DFT results

[HSE06 hybrid DFT] Hf3TiCN3 [Amm2]: mean atomic volume = 11.3 Å³/atom